MoO12W3 (space group I4mm) ((110) plane strained biaxially by +2%, remaining dimensions unchanged) was studied in r2SCAN, where its energy relative to the unstrained cell equals 10.12 meV/atom and its mean in-plane stress, positive in tension equals 5.900 GPa.